Compound, Space group, Theory, Remark, Result
Li3LaPSb, P3m1, PBE, -, lattice parameter a 4.441 Å; length of lattice vector c 7.187 Å
VPBr, P6₃mc, PET-OMat-S (machine-learned potential), doubtful: it includes the strain energy of another functional's geometry, ΔHf -0.4 eV/atom